DFT results

At the r²SCAN level, a random alloy of Pd2Ge0.762As0.238 (P-62m) shows a formation energy from the elements of -0.49 eV atom⁻¹. At the r²SCAN level, a substitutionally disordered alloy of RhGa0.267In0.733 (Pm-3m) shows a formation energy from the elements of -0.55 eV atom⁻¹. According to r2SCAN+U, a substitutionally disordered alloy of LuMn0.75V0.25O3 (Pnma) has a formation energy from the elements of -3.06 eV atom⁻¹. According to r2SCAN+rVV10, a substitutionally disordered alloy of Pt0.048Hf0.952Se2 (P-3m1) has a formation energy from the elements of -1.48 eV atom⁻¹. At the r2SCAN+U level, a substitutionally disordered alloy of Sr0.5Ca0.5V4O9 (P4/n) shows a formation energy from the elements of -2.65 eV atom⁻¹. According to r2SCAN+rVV10, strontium tetrachloroaluminate (SrAl2Cl8) (P2/c) has a formation energy from the elements of -2.16 eV atom⁻¹. At the r2SCAN+rVV10 level, Ge4SSe3 (P-1) shows a formation energy from the elements of -0.23 eV atom⁻¹. At the r²SCAN level, Mg2SSe (R-3m) shows a formation energy from the elements of -1.56 eV atom⁻¹.